Computed values

Compound  Symmetry  System  Method  Remark  Formation energy [eV/atom]  experiment
SrMgAgN  No. 216  -  PBE  -  0.33  -
6H-SiC  -  initial symmetry P63mc  LAK  doubtful: it includes the strain energy of another functional's geometry  -0.30  formation enthalpy = -65.2 kJ/mol, or -0.338 eV/atom (6H, 298 K)
Al$_3$PAs$_2$  No. 119  -  PET-OMat-S (machine-learned potential)  -  -0.52  -
Hg$_2$NiF$_4$  No. 74  -  PBE+U  -  -1.66  -
MgCaZnO3  P3m1  -  MACE-MPA-0 (machine-learned potential)  -  -2.35  -
ScAl2F9  P4/mmm  -  PET-MAD-S 1.6+D3(BJ) (machine-learned potential)  -  -3.94  -
ZrSiC$_2$  No. 156  -  SevenNet-l3i5 (machine-learned potential)  -  -0.01  -
CoPt$_3$Cu$_3$  No. 44  -  PBE  doubtful: it includes the strain energy of another functional's geometry  0.06  -
B$_6$N$_5$Sb  No. 8  -  SCAN  doubtful: it includes the strain energy of another functional's geometry  -0.53  -
TaHfW$_2$N$_4$  No. 8  -  r²SCAN  -  -0.97  -
NbWSe2Te2  P3m1  -  PBE+D3(BJ)  -  -0.45  -
Ga$_2$Al$_4$NAs$_5$  No. 156  -  PBE  -  -0.40  -
TiHf2NbO8  P2  -  SCAN  doubtful: it includes the strain energy of another functional's geometry  -3.47  -
Au$_2$BC$_2$  No. 139  -  PBEsol  doubtful: it relaxed to a cell whose proportions differ from the given one's by over 8%  1.25  -
Si6CSn5  Cm  -  PET-OMat-S (machine-learned potential)  -  0.27  -
W2MoO9  P4/mmm  -  PBEsol  -  -2.11  -
SnGeSi$_{14}$  No. 38  -  SevenNet-0 (machine-learned potential)  -  0.02  -
Ta$_2$NbN$_3$  No. 26  -  PET-OMat-S (machine-learned potential)  -  -1.14  -
Li$_2$TaSbO$_6$  No. 146  -  TPSS  doubtful: it includes the strain energy of another functional's geometry  -2.23  -
Au$_2$O$_3$I  No. 166  -  WC  -  0.05  -
HfWSi  No. 156  -  WC  -  0.03  -
AlB5As6  P-62m  -  PBE+D3(BJ)  -  0.48  -
WMo$_3$  No. 65  -  PBEsol  -  0.00  -
HgZn$_3$Te$_4$  No. 156  -  r2SCAN+D3(BJ)  doubtful: it includes the strain energy of another functional's geometry  -0.42  -
TiTaNbC$_3$  No. 164  P$\bar{3}$m1-type order, 33% pairs of dissimilar atoms  PET-OMat-S (machine-learned potential)  -  -0.71  -
CuInTe$_2$  No. 166  -  PET-OMat-S (machine-learned potential)  -  -0.13  CuInTe2 (I-42d): formation enthalpy = -107.1 kJ/mol
Pb$_3$Si$_3$N$_8$  No. 146  -  vdW-DF-cx  doubtful: it includes the strain energy of another functional's geometry  0.03  -
N-phase NaNbO$_3$  -  -  PBE  doubtful: it includes the strain energy of another functional's geometry  -2.49  NaNbO3 (Pbcm): formation enthalpy = -1315.9 kJ/mol (298 K)
ZrMo$_7$Si$_8$  No. 47  -  MACE-MPA-0 (machine-learned potential)  doubtful: it relaxed to a cell whose proportions differ from the given one's by over 8%  -0.11  -
NaLiW2O4  C2/m  -  PBEsol  -  -1.79  -
RbAgCuBr$_4$  No. 131  -  MACE-MPA-0 (machine-learned potential)  -  -0.82  -
HfN  P63/mmc  -  revPBE  doubtful: it includes the strain energy of another functional's geometry  -1.72  HfN (Fm-3m): formation enthalpy = -373.6 kJ/mol (298.15 K)